Calculated properties

crystal  theory  remark  density [g/cm³]  Young's modulus [GPa]  mean coordination  mean bond length [Å]  formation energy [eV/atom]
Ge0.22As0.13Te0.06Se0.59 glass  r2SCAN+rVV10  a learned potential made the glass  4.343  15.4  2.58  2.417  -0.129